Calculated properties

| Formula | System | Functional | Remark | Energy of the segregated solute minus that of the solute on a substitutional site in bulk Al3Sc [eV] |
|---|---|---|---|---|
| Ti substituting for Al at the Σ5 (310)[001] symmetric tilt grain boundary in L12 Al3Sc | substituting for Al 0.9 Å from the boundary plane, one solute atom per 1.06 nm² | r2SCAN | not checked against measurements | -1.29 |